First-principles data

Within SG4, Pt<sub>8</sub>TeSe<sub>7</sub> (#160) (remark: doubtful: it includes the strain energy of another functional's geometry) is found to have an energy of mixing from PtTe and PtSe in the R-3m structure of -0.613 meV/atom.